| compound | space group | case | theory | remark | result | experimental value |
|---|---|---|---|---|---|---|
| rhombohedral Bi<sub>3</sub>Se<sub>4</sub> | R-3m | Zr<sub>Bi</sub> defect (site 2 of 2), substitution level 1/12 | r2SCAN+D3(BJ)-ATM | - | density of states within about 0.4 eV of the Fermi level 0.505 states/eV per atom | - |
| cubic CsLiSeO<sub>4</sub> | F-43m | - | DFT-r2SCAN | doubtful | hole mass (harmonic mean over directions) 2.808 m_e | - |
| orthorhombic Zr<sub>7</sub>TaCo<sub>2</sub>Ni<sub>2</sub> | Cmm2 | - | DFT-r2SCAN | - | formation energy -0.23 eV per atom | - |
| tetragonal La<sub>4</sub>CoBi<sub>2</sub> | I4/mmm | - | DFT-HSE06 | - | calculated band gap 0.00 eV | - |
| tetragonal HfSc<sub>5</sub>Ru<sub>4</sub>Ni<sub>2</sub> | I4/mmm | - | DFT-HSE06 | - | calculated band gap 0.00 eV | - |
| MnP-type ZrTe | Pnma | - | DFT-r2SCAN | - | formation energy -1.02 eV per atom | - |
| orthorhombic Sc<sub>3</sub>CP | Cmcm | - | PET-OMAD-S (machine-learned potential) | - | formation energy -0.98 eV per atom | - |
| c-TiS<sub>2</sub> | - | - | mBEEF | - | calculated gap between filled and empty levels 0.000 eV | - |
| monoclinic Ga<sub>2</sub>AlP<sub>3</sub> | Pm | v<sub>Al</sub><sup>0</sup> defect (site 1 of 2), periodic cell with 24 atoms | DFT-r2SCAN | - | mean outward shift of the defect site's first shell of neighbours 0.002 Å; largest shift of a host atom 0.067 Å | - |
| orthorhombic VMo | Pmmn | - | DFT-PBEsol | - | bulk modulus 240 GPa | - |
| monoclinic La<sub>4</sub>H<sub>8</sub>BrCl<sub>3</sub> | Pm | - | HSE06+D3 | - | density 4.383 g/cm³; mean distance to the nearest neighbour 2.484 Å; lattice constant a 6.916 Å; lattice constant b 3.994 Å; lattice constant c 10.54 Å; β of the conventional cell 102.6 ° | - |
| tetragonal Ag<sub>2</sub>InGaTe<sub>4</sub>(100) surface | I-42m | 6.3 Å thick | DFT-PBEsol | - | surface energy 0.44 J/m² | - |
| orthorhombic Cu<sub>3</sub>Au<sub>5</sub> | Amm2 | - | DFT-r2SCAN | - | mean distance from Au to its 12 nearest neighbours 2.805 Å | - |
| beta-V<sub>2</sub>O<sub>5</sub> | - | Li<sub>V</sub> defect (4-fold site), substitution level 1/8 | r2SCAN+D3(BJ) | - | calculated widest gap near the Fermi level 0.260 eV; calculated gap between filled and empty levels 0.000 eV | undoped V2O5 (Pmmn): band gap = 2.3 eV |
| w-BN | P6<sub>3</sub>mc | F<sub>N</sub> defect, substitution level 1/36 | DFT-PBEsol | - | substitution energy 6.66 eV | - |
| monoclinic IrSnSe | P2<sub>1</sub>/c | - | DFT-PBEsol | - | electron effective mass 2.74 electron masses | - |
| chalcopyrite-type ZnSnSb<sub>2</sub> | - | vanadium replacing Sn, 25% V doping | TASK | doubtful: the moment doesn't fit the electron count, so bands are partly filled on this k-mesh | net spin moment of the cell 2.111 μB; largest spin moment on one atom 2.333 μB | - |
| trigonal NiPtBi<sub>2</sub>(11-20) surface | P-3m1 | 8.5 Å thick | r2SCAN+rVV10 | - | work function 4.42 eV | - |
| orthorhombic Mg<sub>5</sub>TiIr<sub>6</sub>(001) surface | Immm | 19.5 Å thick | DFT-r2SCAN | - | surface energy 1.84 J/m² | - |
| Hf5VRu4 | P4/mmm | (110) surface, 9.1 Å film | DFT-PBEsol | doubtful | magnetic moment 0.04 μB per atom | - |
| trigonal Cd<sub>3</sub>ZnSSe<sub>3</sub> | P3m1 | Bi<sub>Se</sub> defect (site 2 of 3), substitution level 1/12 | DFT-HSE06 | - | calculated gap between filled and empty levels 0.000 eV | - |
| monoclinic CsAlTe<sub>2</sub> | C2/c | - | AM05 | - | calculated widest gap near the Fermi level 2.099 eV; calculated gap between filled and empty levels 2.099 eV | - |
| tetragonal SrAl<sub>2</sub>Te<sub>4</sub>(100) surface | I422 | 16.4 Å thick | DFT-PBEsol | - | surface energy 0.21 J/m² | - |
| tetragonal Y<sub>2</sub>HfIr<sub>3</sub> | P4/mmm | v<sub>Ir</sub><sup>0</sup> defect (12-fold site), 24-atom supercell, referenced to the pure elements | OFR2 | doubtful: it includes the strain energy of another functional's geometry | formation energy 1.49 eV | - |